{"compound": "TiMnO4", "space_group": "I-4m2", "method": "OFR2", "magnetic moment per atom [μB per atom]": 0.50}
{"compound": "GdZnPO", "space_group": "#166", "method": "DFT-r2SCAN", "magnetic moment per atom [μB per atom]": 1.75}
{"compound": "(100) Sr2MnTeO6 surface", "space_group": "#87", "system": "8.4 Å thick", "method": "HISS", "remark": "not the ground state", "magnetic moment per atom [μB per atom]": 0.37}
{"compound": "RhCoPt2 intermetallic", "space_group": "#166", "system": "(11-20) surface, 4.0 Å thick", "method": "DFT-PBEsol", "magnetic moment per atom [μB per atom]": 0.76}
{"compound": "Mn6Co5Ga intermetallic", "space_group": "#65", "system": "(010) surface, 6.0 Å thick", "method": "DFT-PBEsol", "magnetic moment per atom [μB per atom]": 1.91}
{"compound": "sodium samarium telluride (NaSmTe2)", "space_group": "#166", "method": "DFT-PBEsol", "magnetic moment per atom [μB per atom]": 1.26}
{"compound": "MnCo2", "space_group": "Cmcm", "system": "(010) surface, 19.0 Å film", "method": "DFT-r2SCAN", "remark": "doubtful", "magnetic moment per atom [μB per atom]": 2.23}
{"compound": "PrZnSbO", "space_group": "#129", "method": "DFT-PBEsol", "magnetic moment per atom [μB per atom]": 0.50}
{"compound": "Nd2O2S", "space_group": "P-3m1", "system": "(10-11) surface, 6.0 Å film", "method": "DFT-PBEsol", "magnetic moment per atom [μB per atom]": 1.20}
{"compound": "Fe5Co3PdNi", "space_group": "P4mm", "system": "(110) surface, 3.8 Å film", "method": "vdW-DF", "magnetic moment per atom [μB per atom]": 2.06}
{"compound": "IrCo7Ni2 intermetallic", "space_group": "#12", "system": "(100) surface, 6.2 Å thick", "method": "DFT (LDA)", "magnetic moment per atom [μB per atom]": 1.34}
{"compound": "PtNi3 intermetallic", "space_group": "#166", "system": "(10-10) surface, 6.8 Å thick", "method": "DFT-HSE06", "magnetic moment per atom [μB per atom]": 0.82}
{"compound": "TiBr2I", "space_group": "#63", "method": "rev-vdW-DF2", "remark": "doubtful: the cell's symmetry or starting geometry may have kept it from a lower structure", "magnetic moment per atom [μB per atom]": 0.04}
{"compound": "TiMnRuAl", "space_group": "F-43m", "system": "(110) surface, 4.2 Å film", "method": "WC", "remark": "doubtful", "magnetic moment per atom [μB per atom]": 0.67}
{"compound": "ytterbium iron germanide (YbFe4Ge2)", "space_group": "#136", "system": "(100) surface, 10.6 Å thick", "method": "DFT-HSE06", "magnetic moment per atom [μB per atom]": 1.53}
{"compound": "Rh2Ni3 intermetallic", "system": "slab cut parallel to the (0001) plane, ~10 Å thick ({111} of the parent cubic lattice), outermost Ni replaced by Co", "method": "DFT-PBEsol", "magnetic moment per atom [μB per atom]": 1.15}
{"compound": "rubidium chromium selenide (RbCrSe2)", "space_group": "#166", "method": "DFT-r2SCAN", "magnetic moment per atom [μB per atom]": 0.75}
{"compound": "PdFe2Cu2Ni2 intermetallic", "space_group": "#2", "method": "BEEF-vdW", "magnetic moment per atom [μB per atom]": 0.99}
{"compound": "Fe4Co intermetallic", "space_group": "#69", "system": "(010) surface, 5.9 Å thick", "method": "DFT-r2SCAN", "magnetic moment per atom [μB per atom]": 2.60}
{"compound": "Mn2FePtNi4 intermetallic", "space_group": "#65", "method": "DFT-PBEsol", "remark": "doubtful: it relaxed to a cell whose proportions differ from the given one's by over 8%", "magnetic moment per atom [μB per atom]": 1.34}
{"compound": "iridium nickel oxide (Ir2NiO6)", "space_group": "#136", "system": "(100) surface, 6.6 Å thick", "method": "DFT-PBEsol", "magnetic moment per atom [μB per atom]": 0.17}
{"compound": "Fe2Co2Ni3Au5 intermetallic", "space_group": "#8", "method": "BEEF-vdW", "magnetic moment per atom [μB per atom]": 0.89}
{"compound": "Sc4FeCo3 intermetallic", "space_group": "#139", "system": "(100) surface, 10.8 Å thick", "method": "DFT-r2SCAN", "magnetic moment per atom [μB per atom]": 0.33}
{"compound": "TaCo6Al5 intermetallic", "space_group": "#65", "system": "(010) surface, 18.3 Å thick", "method": "BEEF-vdW", "magnetic moment per atom [μB per atom]": 0.10}